Simulation summary

crystal; symmetry; system; functional; remark; result
quaternary Heusler MnFeCoGa; -; (001) plane strained biaxially by -0.75%; r²SCAN; doubtful; ΔE vs. the undeformed cell -14.79 meV atom⁻¹
TaNbPt4; P-3m1; -; GGA-PBEsol; -; softest optical mode frequency at q = 0 (negative if unstable) -94.31 cm-1
Ba2Al2O5; P4/mmm; at 5 GPa; r²SCAN; doubtful; hole effective mass (harmonic mean over directions) 1.021 m₀
H₆InGaN₂F₆; Cm; (001) plane strained biaxially by -1%; PET-OMat-S+D3(BJ) (machine-learned potential); -; "ΔE vs. the undeformed cell 0.469 meV atom⁻¹; mean biaxial stress (tension positive) -0.714 GPa"
Rb₂LiAuH₆; I4/mmm; -; PBEsol+D3; -; electron effective mass m* 0.88 m₀
Ca2IrGaO6; C2/m; -; GGA-PBEsol; doubtful: two programs disagree under PBEsol; "density of states within about 0.2 eV of the Fermi energy 0.551 states/eV per atom; spin polarization around the Fermi energy -33.70 %"
InC₄S₂F₂; P1̄; -; r2SCAN+rVV10; doubtful: it includes the strain energy of another functional's geometry; heat of formation -0.38 eV per atom
Co₃Si; P6₃/mmc; -3% axial strain in the [11̄00] direction; MACE-MPA-0 (machine-learned potential); -; "ΔE vs. the undeformed cell 6.127 meV atom⁻¹; σ (uniaxial, tension positive) -5.981 GPa"
BiSb₃SeTe₅; -; 2D sheet, uniaxial strain ε_yy = +4%, y in-plane and ⊥ shortest lattice vector; r²SCAN; -; "hole effective mass (harmonic mean over directions) 0.387 m₀; ΔE vs. the undeformed cell 7.345 meV atom⁻¹; uniaxial stress (tension positive) 1.649 N/m"
YGa₂Sb; P4/mmm; -; SevenNet-l3i5 (machine-learned potential); -; "G_VRH 11.96 GPa; VRH Young's modulus 33.49 GPa; C11 72.24 GPa; C12 54.55 GPa; C13 48.02 GPa; C33 63.51 GPa"
ZnSiO₃; R32; (0001) plane strained biaxially by -1.5%; rigid-ion Morse (force field); -; "ΔE vs. the undeformed cell 6.308 meV atom⁻¹; mean biaxial stress (tension positive) -7.729 GPa"
FeCo₄Sn₅; P4/mmm; -; PET-OMat-S (machine-learned potential); without LO-TO splitting; highest Γ-point phonon frequency 184 cm-1
La₂Hf₂O₅Se₂; I4/mmm; (001) plane strained biaxially by -0.75%; GGA-PBEsol; -; volume per atom 17.9 Å3/atom
In₂Al₃As₄P; I4̄m2; -; GGA-PBEsol; -; computed minimum direct band gap 0.921 eV
TmIn3; Pm-3m; -; GGA-PBEsol; -; heat of formation -0.43 eV per atom
Na2SrSe2; P-3m1; -; LDA (VWN); -; hole effective mass (harmonic mean over directions) 1.264 m₀